{"compound": "PbCl4", "space_group": "C2/c", "method": "r2SCAN", "r2SCAN gap without the coupling [eV]": 2.04}
{"compound": "hydromagnesite (Mg5(CO3)4(OH)2·4H2O)", "method": "r2SCAN+rVV10", "electrons per atom (filled shells, H 1s)": 0.3, "band centre from the valence band top (filled shells, H 1s) [eV]": -6.93, "electrons per atom (filled shells, C 2p)": 1.4, "band centre from the valence band top (filled shells, C 2p) [eV]": -5.93, "electrons per atom (filled shells, O 2p)": 5.0, "band centre from the valence band top (filled shells, O 2p) [eV]": -3.36}
{"compound": "K3Y(AsO4)2", "space_group": "P-3m1", "method": "r2SCAN + SOC", "r2SCAN gap with the coupling [eV]": 4.76}
{"compound": "Rb2GeBr2Cl4", "space_group": "I4/mmm", "method": "r2SCAN+rVV10", "formation energy [eV per atom]": -1.6}
{"compound": "YNiPt2", "space_group": "P4/mmm", "method": "r2SCAN", "bulk modulus [GPa]": 166}
{"compound": "Sc4CoCu2Zn", "space_group": "R-3m", "method": "r2SCAN", "resistivity times mean free path along worst axis [×10⁻¹⁶ Ω m²]": 14.6, "spin polarisation of current [%]": 37}
{"compound": "LaPd6As4", "space_group": "P-6m2", "method": "r2SCAN", "interband ε2 (0.5 eV)": 87, "interband ε2 (0.75 eV)": 55, "interband ε2 (1 eV)": 39, "interband ε2 (1.25 eV)": 24, "interband ε2 (1.5 eV)": 17, "interband ε2 (2 eV)": 12}
{"compound": "Y4PdS3", "space_group": "Cmmm", "method": "r2SCAN", "states at the Fermi level [per eV per atom]": 0.43}